According to HSE06 on r2SCAN+rVV10 geometries, a substrate-free Hf0.5Zr0.5O2 film 6 cation layers thick, cut parallel to the (001) plane of the monoclinic P21/c crystal (Hf planes alternating with Zr planes, no capping or adsorbates) (remark: not checked against measurements) has a surface energy (mean of both faces) of 1.5 J/m2, an energy relative to the bulk monoclinic (P21/c) phase of 426.5 meV per cation, an energy of the crystal that it was cut from relative to the bulk monoclinic (P21/c) phase of 0.1 meV per cation and a magnitude of the difference between its faces' vacuum levels of 0.10 eV.
According to PBEsol on r2SCAN+rVV10 geometries, a free-standing (101) film of 5 cation layers cut from tetragonal (P42/nmc) ZrO2 (indexed on a 3.6 × 3.6 × 5.2 Å cell, with 5 H2O taken up on each face per 45 Å² cell) (remark: the same calculation in r2SCAN+rVV10 missed its lab check) has a surface energy (mean of both faces, relative to the crystal and free H2O at 0 K) of -0.6 J/m2 and an energy change from the bare film (per H2O taken up, negative if favorable) of -1.016 eV.